Simulation summary

## amorphous GeSe, reaction Ge-Ge + HF → Ge-F + H-Ge of one molecule with one Ge-Ge bond, at one 2.59 Å bond picked for a low transition state, with the attacked Ge bonded to 2 Se and 1 Ge, and the leaving Ge to 3 Se and 1 Ge at angles of 107°, 116° and 122° to the bond
r2SCAN+rVV10 results
remark: a learned potential made the glass
zero-point shift in the energy of the molecular precursor state at the bond (free gas and empty glass as reference): 0.05 eV
transition-state ΔZPE with respect to the free molecule and the bare glass: 0.01 eV
ΔE_ZPE for the reaction (starting from the free gas and the empty glass): 0.00 eV

## Ta₂O₅ glass, reaction Ta-O + CH3OH → Ta-OCH3 + H-O of one molecule with one Ta-O bond, one representative bond, d(Ta–O) = 2.03 Å, forming ∠Ta–O–Ta = 130° and 135°, attacked Ta bound to 6 O, leaving O to 3 Ta
r2SCAN+rVV10 results
remark: a learned potential made the glass; other bonds change too
zero-point shift in the energy of the molecular precursor state at the bond (free gas and empty glass as reference): 0.16 eV

## amorphous MgSiO3, reaction Mg-O + H2 → Mg-H + H-O of one molecule with one Mg-O bond, at one 2.21 Å bond picked as typical, with the attacked Mg bonded to 5 O, and the leaving O to 2 Si and 1 Mg at angles of 90° and 120° to the bond
r2SCAN+rVV10 results
remark: a learned potential made the glass; other bonds change too
zero-point shift in the energy of the molecular precursor state at the bond (free gas and empty glass as reference): 0.08 eV
ΔE_ZPE for the reaction (starting from the free gas and the empty glass): 0.19 eV

## amorphous SiO₂ containing one OH for every six silicon atoms (simulated as Si₃₆O₇₅H₆), reaction Si-OH + HBr → Si-Br + H2O of one molecule with one Si-OH bond, at one 1.62 Å bond selected for low product energy, attacked Si coordinated by 4 O, leaving O by 1 H and 1 Si, Si–O–H angle 118°
r2SCAN+rVV10 results
remark: the glass is a bond-switching model
zero-point shift in the energy of the molecular precursor state at the bond (free gas and empty glass as reference): 0.05 eV
vibrational zero-point term in the reaction energy (starting from the free molecule and the gas-free glass, ending with the by-product as free gas): 0.05 eV

## OSG (SiCOH) with one methyl group per Si atom (modeled as Si₂₂C₂₂O₃₃H₆₆), reaction Si-CH3 + CH3OH → Si-OCH3 + CH4 of one molecule with one Si-CH3 bond, scission of one 1.84 Å bond chosen for its low-lying transition state, with 3 O and 1 C around the attacked silicon and 3 H and 1 Si around the leaving carbon, whose other bonds lie 111°, 111° and 112° from it
r2SCAN+rVV10 results
remark: the glass is a bond-switching model
zero-point shift in the energy of the molecular precursor state at the bond (free gas and empty glass as reference): 0.04 eV
transition-state ΔZPE with respect to the free molecule and the bare glass: -0.08 eV
vibrational zero-point term in the reaction energy (starting from the free molecule and the gas-free glass, ending with the by-product as free gas): -0.01 eV

## La₂O₃ glass, reaction La-O + NH3 → La-NH2 + H-O of one molecule with one La-O bond, site: one bond selected for low TS energy, length: 2.55 Å, attacked La neighbours: 6 O, leaving O neighbours: 4 La, angles to the bond at O: 89°, 94°, 122°
r2SCAN+rVV10 results
remark: a learned potential made the glass; other bonds change too
zero-point shift in the energy of the molecular precursor state at the bond (free gas and empty glass as reference): 0.10 eV

## Si₅₂N₅₆H₁₆ supercell representing Si-rich amorphous SiN:H with 13 at% H, reaction Si-Si + NH3 → Si-NH2 + H-Si of one molecule with one Si-Si bond, one 2.43 Å target bond screened for a low TS, attacked Si coordinated by 3 N and 1 Si, leaving Si coordinated by 1 H, 2 N and 1 Si at 106°, 110° and 117° to the bond
r2SCAN+rVV10 results
remark: the glass is a bond-switching model
zero-point shift in the energy of the molecular precursor state at the bond (free gas and empty glass as reference): 0.12 eV

## Nb₂O₅ glass, reaction Nb-O + HF → Nb-F + H-O of one molecule with one Nb-O bond, one typical bond, r = 1.83 Å, θ(Nb–O–Nb) = 136°, nearest neighbors of attacked Nb: 5 O, of leaving O: 2 Nb
r2SCAN+rVV10 results
remark: a learned potential made the glass
zero-point shift in the energy of the molecular precursor state at the bond (free gas and empty glass as reference): 0.07 eV

## Si₄₀C₄₄H₆₀ model of a-SiC:H at 42 at% H, reaction Si-H + HBr → Si-Br + H2 of one molecule with one Si-H bond, for one typical 1.48 Å Si–H bond, with the attacked Si bonded to 1 H, 1 C and 2 Si, and the leaving H to 1 Si
r2SCAN+rVV10 results
remark: the glass is a bond-switching model; other bonds change too; the molecule is no longer intact at the start; includes a lasting rearrangement of the glass
zero-point shift in the energy of the molecular precursor state at the bond (free gas and empty glass as reference): 0.08 eV

## Al₃O₃N glass, reaction Al-O + H2 → Al-H + H-O of one molecule with one Al-O bond, for one typical Al–O bond of length 1.76 Å, Al bound to 2 O and 2 N, departing O bound to 3 Al, Al–O–Al angles of 93° and 137° to this bond
r2SCAN+rVV10 results
remark: a learned potential made the glass
zero-point shift in the energy of the molecular precursor state at the bond (free gas and empty glass as reference): 0.20 eV

## SiO₂ (amorphous, low density), reaction Si-O + NH3 → Si-NH2 + H-O of one molecule with one Si-O bond, one typical bond, r = 1.63 Å, θ(Si–O–Si) = 136°, nearest neighbors of attacked Si: 4 O, of leaving O: 2 Si
r2SCAN+rVV10 results
remark: the glass is a bond-switching model
zero-point shift in the energy of the molecular precursor state at the bond (free gas and empty glass as reference): 0.15 eV
transition-state ΔZPE with respect to the free molecule and the bare glass: 0.08 eV
ΔE_ZPE for the reaction (starting from the free gas and the empty glass): 0.09 eV

## Zn₂SiO₄ glass, reaction Zn-O + H2 → Zn-H + H-O of one molecule with one Zn-O bond, for one 1.94 Å Zn–O linkage taken as typical, its attacked Zn having 4 bonds to O and its outgoing O having 1 to Si and 2 to Zn, at 101° and 134° to the linkage
r2SCAN+rVV10 results
remark: a learned potential made the glass
zero-point shift in the energy of the molecular precursor state at the bond (free gas and empty glass as reference): 0.15 eV

## WO₃ glass, reaction W-O + H2O → W-OH + H-O of one molecule with one W-O bond, one typical bond, r = 1.94 Å, θ(W–O–W) = 121°, nearest neighbors of attacked W: 6 O, of leaving O: 2 W
r2SCAN+rVV10 results
remark: a learned potential made the glass; other bonds change too; its cells are open ones, with large voids
zero-point shift in the energy of the molecular precursor state at the bond (free gas and empty glass as reference): 0.10 eV
ΔE_ZPE for the reaction (starting from the free gas and the empty glass): 0.05 eV